Simulation summary

The (0001) surface of ZrSe2 (zirconium diselenide) in #166 was studied in r2SCAN+rVV10, where its γ_surf equals 0.14 J/m².
The (110) surface of La3Ga5O12 (lanthanum gallium garnet) in #230 was studied in r²SCAN, where its γ_surf equals 1.20 J/m².
Within r²SCAN, the (031) surface of Ga2MoTa8Ge in #66 is found to have a γ_surf of 2.20 J/m².
Within r2SCAN+rVV10, the (110) surface of zinc-blende beryllium telluride is found to have a γ_surf of 0.59 J/m².
The (013) surface of Cd3HgSb3As2P3 in #4 was studied in r²SCAN (remark: may be polar), where its γ_surf equals 0.42 J/m².
Within r²SCAN, the (20-1) surface of BiAl5Ga5Sb7As2 in #1 is found to have a γ_surf of 0.60 J/m².
Within r²SCAN, the (106) surface of WNb3 in #123 is found to have a γ_surf of 2.53 J/m².
Within r2SCAN+rVV10, the (10-11) surface of Cu4Se3S in P63/mmc is found to have a γ_surf of 0.64 J/m².